At the r²SCAN+rVV10 level, TaTeS (P2_1/m, No. 11) shows a density of 8.08 g/cm³, an energy above competing phases of 59 meV/atom, a cohesive energy of 5.43 eV/atom and a states at Fermi level of 0.41 per eV per atom. At the DFT-PBEsol level, Zr2Ni3Si (P6_3/mmc, No. 194) shows a density of 7.78 g/cm³, an energy above competing phases of 41 meV/atom and a states at Fermi level of 0.84 per eV per atom. According to r²SCAN+rVV10, Hg3InI4 (Cmcm, No. 63) has a density of 6.68 g/cm³, an energy above competing phases of 31 meV/atom, a cohesive energy of 1.66 eV/atom and a states at Fermi level of 0.12 per eV per atom. At the DFT-r2SCAN level, Ga3SiCN3 (P3m1, No. 156) shows a density of 5.45 g/cm³, an energy above competing phases of 82 meV/atom and a cohesive energy of 4.94 eV/atom. According to DFT-r2SCAN, PuCoSi2 (P2_1/m, No. 11) has a density of 9.23 g/cm³, an energy above competing phases of -30 meV/atom, a cohesive energy of 4.98 eV/atom and a states at Fermi level of 0.26 per eV per atom. According to r²SCAN+rVV10, K2SiP2 (Ibam, No. 72) has a density of 2.10 g/cm³, an energy above competing phases of -104 meV/atom and a cohesive energy of 3.36 eV/atom. According to DFT-r2SCAN, B4C (Cm) has a density of 2.54 g/cm³, an energy above competing phases of -42 meV/atom and a cohesive energy of 6.60 eV/atom. Experiment gives B4C (R-3m) a density of 2.52 g/cm³ (pore-free) and a cohesive energy of 3020 kJ/mol. At the DFT-r2SCAN level, Hf3N2 (P6_3mc, No. 186) shows a density of 13.50 g/cm³, an energy above competing phases of 45 meV/atom, a cohesive energy of 7.30 eV/atom and a states at Fermi level of 0.33 per eV per atom. At the DFT-r2SCAN level, LaSbSe (Pnma) shows a density of 6.63 g/cm³, an energy above competing phases of -102 meV/atom, a cohesive energy of 4.76 eV/atom and a states at Fermi level of 0.01 per eV per atom. At the r²SCAN+D4 level, La4Ir2Cl (R-3m) shows a density of 7.46 g/cm³, an energy above competing phases of 23 meV/atom and a states at Fermi level of 0.60 per eV per atom. According to r²SCAN+rVV10, BaMn2O4 (P21/c) has a density of 5.32 g/cm³, an energy above competing phases of 20 meV/atom and a cohesive energy of 5.41 eV/atom. According to r²SCAN+U, Li5Ni3Mn2O10 (P-1, No. 2) has a density of 4.66 g/cm³ and an energy above competing phases of 17 meV/atom.